We ran ωB97M-V/SMD//B3LYP-D4 on the attack of aqueous HF$_{2}$⁻ that breaks the Si–Si bond of the Si cluster model SiH$_{3}$-SiH$_{3}$ (1 M etchant, 3 more waters treated explicitly, associative channel) (remark: this method missed its lab check; no saddle was found, so a constrained structure stands in for it; in ωB97M-V/SMD it lies below a neighboring minimum, so is no barrier from that side) and found that its free energy of the Si–Si cleavage transition state TS2 at 25 °C relative to the reactants at infinite separation is 88.5 kJ/mol.
We ran r2SCAN+rVV10 on polar orthorhombic (Pca21) ZrO2 with Ba on 3.12% of the cation sites and compensating vacancies on 1.56% of the O sites ((111) film at +2% biaxial strain, one quasi-random Zr31BaO63 cell) and found that its average Bader charge per Ba atom is 1.54 e, its average Bader charge per Zr atom is 2.69 e and its average Bader charge per O atom is -1.35 e.
We ran transition-state theory on rev-vdW-DF2//r2SCAN+rVV10 on the reaction In (adatom) + Ga (top layer) → In (top layer) + Ga (adatom) (an adatom's exchange into the top layer) on clean (11$\bar{2}$0) face of GaN (cell cross-section 1.14 nm² parallel to the surface) (remark: not checked against measurements; its electronic state is in doubt) and found that its decadic logarithm of the kinetic constant for passing over the barrier, k in s⁻¹, at 700 °C is 2.1, its decadic logarithm of the kinetic constant for passing over the barrier, k in s⁻¹, at 900 °C is 4.0 and its decadic logarithm of the kinetic constant for passing over the barrier, k in s⁻¹, at 1100 °C is 5.3.
When the etch step F2(g) → F (near the surface, with no covalent bond to it) + F (on 1 B) (F2 breaking its F-F bond) on monolayer h-BN (computational cell spanning 1.35 nm² in the surface plane) is calculated with r2SCAN+rVV10 (remark: a structure isn't fully relaxed; charges from the smooth valence density), the net Bader charge on the atoms originating from the gas, with the products adsorbed is -0.93 e.
We ran rev-vdW-DF2//r2SCAN+rVV10 on the reaction S(surface) + O2(g) → 2 O(surface) + 1/2 S2(g) on single-layer MoS$_{2}$ after substitution of 2 O for each of 0.7 S atoms per nm² (simulation cell with a 1.40 nm² cross-section parallel to the surface) (remark: not checked against measurements) and found that its mean energy change of the reaction on going from zero to this coverage is -1.10 eV.
When Rh(CH$_{2}$CHCH$_{2}$)$_{3}$ on the (111) surface of rhodium precovered with 5.1 hydrogen atoms per nm² (1.57 nm² of surface per periodic cell) is calculated with optB88-vdW//rev-vdW-DF2 (remark: the same calculation in rev-vdW-DF2 missed its lab check on clean surfaces; it may split as it lands), the adsorption energy penalty vs. the clean surface (positive = weaker binding) is 0.01 eV.
We ran DD-PBE0 on HSE06 geometries on Au replacing Ga in monoclinic InGaZnO$_{4}$ (P2/m) (Ga and Zn ordered in rows, charge +1, spin 1/2, about Cs symmetry, nucleus: In with 6 O at 2.13 to 2.23 Å, 4.85 Å from the atom with the most spin, mean of 2 alike) (remark: the isotropic part lacks core polarization) and found that its isotropic part of the ¹¹⁵In hyperfine interaction is -4.47 MHz and its ¹¹⁵In anisotropic HF coupling A$_{aniso}$ (A∥ = A$_{iso}$ + 2A_aniso) is 0.28 MHz.
When Mg replacing Si neighboring O replacing N in β-Si$_{3}$N$_{4}$ (charge -1, Cs symmetry, atom: the defect's O, with 2 Si and 1 Mg as neighbours) is calculated with PBEsol at r2SCAN's lattice, the highest single-atom vibrational wavenumber with all other atoms frozen is 779 1/cm.
When the second transition state in the aqueous oxidation of the Si-Si bond of Si(SiH3)2F-SiH3 (a cluster model of silicon) by peracetic acid (3 further explicit waters, etchant at 1 mol/L, multistep oxidation; at this point: Si-O forms, Si-Si breaks, O-O breaks and 2 H transfers) is calculated with B3LYP-D4/C-PCM, the Si-Si bond distance (bond to the leaving group) is 2.451 angstrom and the modulus of the imaginary frequency ω$_{i}$ is 497 1/cm.
We ran RPBE on r2SCAN+rVV10 geometries on a shorted FeCAP made of (001)-oriented Pca21 Hf$_{0.5}$Zr$_{0.5}$O$_{2}$ and Mo(110) electrodes (8 cation planes thick, ordered alloy, bcc Mo strained to fit the film, abrupt single-domain model, polarization counted from cubic fluorite, with 1/2 O added and 1/2 H added for each outermost cation at its top interface, polarized away from the top interface) (remark: not checked against measurements) and found that its top-interface CBO shift from the stoichiometric-interface value is 0.17 eV.
We ran rev-vdW-DF2 on Au_2 cluster supported on a WSe$_{2}$ monolayer (minimum-energy configuration found, non-reacted with the surface) (remark: the same calculation in r2SCAN+rVV10 missed its lab check) and found that its energy per atom to break the cluster up completely into isolated adatoms on the surface is 0.93 eV, its binding energy of one atom to the rest of the adsorbed cluster, relative to an isolated adatom (positive if bound) is 1.86 eV, its formation energy per atom relative to the bulk metal is 1.58 eV and its per-atom atomisation energy of the adsorbed cluster into gas-phase atoms, leaving the clean slab is 1.79 eV.
When a Ga atom (bonded to 4 O; 3.57 Å from the defect) at interstitial H (charge -1; as H on metal; nearest metals Ga at 1.6 Å, Ga at 2.1 Å, Ga at 3.0 Å, Ga at 3.1 Å and Zn at 3.3 Å) in a-Ga-Zn-O (cation ratio Ga:Zn = 5:1) is calculated with r²SCAN (remark: such values missed their lab check; a learned potential made the glass; usually not the lowest form at this charge; includes a lasting rearrangement of the glass), the ⁷¹Ga QCC (C_Q) is 15.3 MHz and the asymmetry η$_{Q}$ of the quadrupole coupling tensor is 0.69.
When a Zn atom (bonded to 4 O; to 5 O without the defect; 3.80 Å from the defect) at an O vacancy holding one H (charge +1; as H on metal; the missing O was bonded to 1 In, 1 Ga and 2 Zn; nearest metals Zn at 1.9 Å, Ga at 1.9 Å, In at 2.2 Å, Zn at 2.4 Å and In at 3.4 Å) in amorphous oxide with a metal composition of In:Ga:Zn = 1:1:2 is calculated with r²SCAN (remark: such values missed their lab check; a learned potential made the glass), the electric quadrupole interaction constant C_Q(⁶⁷Zn) is -15.9 MHz and the asymmetry η$_{Q}$ of the quadrupole coupling tensor is 0.86.
When an interstitial C atom in orthorhombic TiSi (Pnma) (alternative low-energy configuration, C coordinated to 4 Ti and 2 Si, 1.78 Å from the closest Ti site of the defect-free lattice) is calculated with RPBE on rescaled r2SCAN geometries (remark: not checked against measurements), the ZPE-uncorrected site energy measured from the r2SCAN-preferred carbon site (coordination of 2 Si and 4 Ti) is -0.04 eV.
We ran GGA-PBEsol on Si-substituted Pca2₁ ZrO$_{2}$, 6.25% of cation sites (Zr$_{30}$Si$_{2}$O$_{64}$ SQS (one configuration), (001) film, in-plane strain -1% biaxial, single domain, long axis labelled 1, polarization axis labelled 3 with its sense taken from the fluorite parent) (remark: not checked against measurements) and found that its elastic stiffness coefficient c11 (Voigt notation) is 325 GPa, its elastic stiffness coefficient c22 (Voigt notation) is 362 GPa, its elastic stiffness coefficient c33 (Voigt notation) is 379 GPa, its elastic stiffness coefficient c23 (Voigt notation) is 132 GPa, its elastic stiffness coefficient c13 (Voigt notation) is 111 GPa and its elastic stiffness coefficient c12 (Voigt notation) is 134 GPa.
We ran a collision-limit estimate on r2SCAN-D4//PBE0-D3(BJ) with Lindemann falloff on the gas-phase reaction Si(CH3)3(N(CH3)2) → Si(CH3)3(N(CH2)(CH3)) + H (remark: not checked against measurements) and found that its log10 of an upper bound on the rate constant in s⁻¹ at 300 °C, in 100 Pa of N$_{2}$ is -15.3.